Formula, System, Method, Remark, Result
reaction AlH3(N(CH3)3)* → AlH2(N(CH3)3)* + H* on Al-terminated θ-CuAl2(001) precovered with 2.2 hfac per nm², "1.83 nm² cell, hfac: hexafluoroacetylacetonate", harmonic transition-state theory on rev-vdW-DF2, "this method missed its lab check on clean surfaces' barriers; the surface itself rearranges; the layer rearranges into a lower form than its reference; the layer has a lower arrangement that the search missed; counts from the reactant's rearranged layer; the top may be too high, as its layer is in a higher form than the reactant's; the search may have missed a lower arrangement of the layer; may be too fast, as any rise to the separated fragments isn't counted", log10 of the forward rate constant in s⁻¹ (200 °C) 9.3; log10 of the forward rate constant in s⁻¹ (300 °C) 10.1; log10 of the forward rate constant in s⁻¹ (400 °C) 10.8
surface step NiCl2* → NiCl* + Cl* on the Ni termination of δ-Ni2Si(100) (cell axes b < a < c) covered beforehand with 7.6 CH3 per nm², 1.05 nm² surface supercell, harmonic transition-state theory on optB88-vdW//rev-vdW-DF2, "the same calculation in rev-vdW-DF2 missed its lab check on clean surfaces' barriers; the saddle has no imaginary mode on a rigid slab; the layer rearranges into a higher form than its reference, and a lower one may exist; the search may have missed a lower arrangement of the layer", "log10 of the forward rate constant in s⁻¹ (200 °C) 8.7; log10 of the forward rate constant in s⁻¹ (300 °C) 9.4; log10 of the forward rate constant in s⁻¹ (400 °C) 9.8; log10 of the reaction probability per collision from the gas (300 °C, if the layer doesn't block it) 0.0"
NH* → H* + N* on NH-precovered Ru(10-15) (8.9 NH/nm²), 1.35 nm² surface supercell, harmonic transition-state theory on RPBE//rev-vdW-DF2, "the layer rearranges into a higher form than its reference, and a lower one may exist", "log10 of the forward rate constant in s⁻¹ (200 °C) 5.1; log10 of the forward rate constant in s⁻¹ (300 °C) 6.5; log10 of the forward rate constant in s⁻¹ (400 °C) 7.6; log10 of the backward rate constant in s⁻¹ (300 °C, per site at unit coverages) 5.7"
elementary step chd* → cyclo[CH2CHCHCHCHCH]* + H* on Mo(110) with coadsorbed I at 5.3 per nm², "1.12 nm² cell, chd: 1,3-cyclohexadiene", harmonic transition-state theory on r2SCAN+rVV10//rev-vdW-DF2, "the same calculation in rev-vdW-DF2 missed its lab check on clean surfaces' barriers; the layer rearranges into a higher form than its reference, and a lower one may exist; may be too fast, as any rise to the separated fragments isn't counted", log10 of the forward rate constant in s⁻¹ (200 °C) 11.9; log10 of the forward rate constant in s⁻¹ (300 °C) 12.2; log10 of the forward rate constant in s⁻¹ (400 °C) 12.4
adsorbed HBr splitting into Br* and H* on the Al/Sc-terminated Al3Sc (111) facet precovered with 8.6 Br per nm², 1.16 nm² surface supercell, harmonic transition-state theory on RPBE//rev-vdW-DF2, "the barrier may be too low, as DFT didn't follow the whole path", "log10 of the forward rate constant in s⁻¹ (200 °C) -0.2; log10 of the forward rate constant in s⁻¹ (300 °C) 1.9; log10 of the forward rate constant in s⁻¹ (400 °C) 3.4; log10 of the backward rate constant in s⁻¹ (300 °C, per site at unit coverages) 6.1; log10 of the reaction probability per collision from the gas (300 °C, if the layer doesn't block it) -13.2"
elementary step CH4* → CH3* + H* on RhAl(110) (Al/Rh termination) precovered with 7.9 CH3 nm⁻², 1.01 nm² surface supercell, harmonic transition-state theory on optB88-vdW//rev-vdW-DF2, the same calculation in rev-vdW-DF2 missed its lab check on clean surfaces' barriers, "log10 of the forward rate constant in s⁻¹ (200 °C) -10.7; log10 of the forward rate constant in s⁻¹ (300 °C) -7.2; log10 of the forward rate constant in s⁻¹ (400 °C) -4.7; log10 of the backward rate constant in s⁻¹ (300 °C, per site at unit coverages) 10.5; log10 of the reaction probability per collision from the gas (300 °C, if the layer doesn't block it) -18.4"
the reaction Zn(C2H5)2* → Zn(C2H5)* + C2H5* on Ir(111) precovered with 6.8 Cl per nm², 1.03 nm² cell, harmonic transition-state theory on rev-vdW-DF2, "this method missed its lab check on clean surfaces' barriers; an adsorbed state may be short-lived; it may split as it lands; the saddle is mainly another motion than the bond's breaking; may be too fast, as any rise to the separated fragments isn't counted", log10 of the forward rate constant in s⁻¹ (200 °C) 11.9; log10 of the forward rate constant in s⁻¹ (300 °C) 11.9; log10 of the forward rate constant in s⁻¹ (400 °C) 12.0
reaction Al(CH3)3* → Al(CH3)2* + CH3* on Al-terminated γ-TiAl(110) precovered with 4.4 N(CH3)2 per nm², 1.37 nm² surface supercell, harmonic transition-state theory on rev-vdW-DF2, "this method missed its lab check on clean surfaces' barriers; an adsorbed state may be short-lived; it may split as it lands; the saddle has no imaginary mode on a rigid slab; the layer rearranges into a higher form than its reference, and a lower one may exist", log10 of the forward rate constant in s⁻¹ (200 °C) -5.8; log10 of the forward rate constant in s⁻¹ (300 °C) -3.2; log10 of the forward rate constant in s⁻¹ (400 °C) -1.3